Computed values

SnGe2Te3 in Cm, (010) surface, 6.5 Å film | DFT (PBE) | surface energy per unit area: 0.3 J m-2
Sn2Sb2Te5 in Cm, (010) surface, 12.4 Å film | DFT (PBEsol) | surface energy per unit area: 0.2 J m-2
Al1 As1(110), film thickness 6.0 Å | MS2 | surface energy per unit area: 0.9 J m-2
Pb5 S3 Te2(11$\bar{2}$0) in R$\bar{3}$m, film thickness 8.6 Å | DFT-LDA (remark: doubtful: it includes the strain energy of another functional's geometry) | surface energy per unit area: 0.4 J m-2
tetragonal HfO$_{2}$(100), film thickness 5.3 Å | DFT (PBEsol) | surface energy per unit area: 1.9 J m-2
scheelite-type AgO$_{4}$I(001), film thickness 8.8 Å | DFT-LDA | surface energy per unit area: 0.5 J m-2
C1 N3 Ti4(11$\bar{2}$0) in R$\bar{3}$m, film thickness 6.0 Å | PET-OMAD-S (machine-learned potential) | surface energy per unit area: 3.3 J m-2
Co2 Si2 Ta1 Ti1(100) in Pmn2$_{1}$, film thickness 7.3 Å | MACE-MPA-0 (machine-learned potential) | surface energy per unit area: 2.8 J m-2